DFT results

PtSrBaSi [R3m], (11-20) slab, 10.7 Å slab / r2SCAN+SOC / work function 2.56 eV